DFT results

compound  space group  system  functional  remark  interaction energy of the pair (negative for attraction) [eV]
Ru7 S1 Si8  P1, No. 1  middle pair  GGA-PBEsol  doubtful: a label or description may not fit the structure that was computed  -0.578
As5 Br1 W3  Cm, No. 8  far pair  MACE-MPA-0 (machine-learned potential)  -  -0.208
Ca2Au4SO7  C2  far pair  GGA-PBEsol  -  0.049
Ba1 Cu2 Rb9 Sb4  P1, No. 1  far pair  HSE12  doubtful: it includes the strain energy of another functional's geometry  -1.555
Al22 Ga2 Hf9 Sc3  P1, No. 1  middle pair  r²SCAN  doubtful: the reference from which the result counts may be unsound  -0.011
C7 Ge1 Si7 W1  Cm, No. 8  middle pair  HSE  doubtful: it includes the strain energy of another functional's geometry  -1.242
Al4 Ba1 S6 Se1  P1, No. 1  middle pair  r²SCAN+SOC  doubtful: it includes the strain energy of another functional's geometry  -0.023
Cr15 Sb1  Immm, No. 71  close pair  r²SCAN+rVV10  doubtful: it includes the strain energy of another functional's geometry  0.805
As10 Au3 Ba6 Cu9 Zn2  P2, No. 3  far pair  GGA-PBEsol  doubtful  0.321
I1 Rb4 Sn2 Te9  Cm, No. 8  close pair  GGA-PBEsol  doubtful  0.204
La6Pd9Au3Si2Sb10  P2  far pair  r²SCAN  doubtful: the reference from which the result counts may be unsound  -0.197
Al2 Ba6 Cu3 Ga19  P1, No. 1  close pair  GGA-PBEsol  -  0.154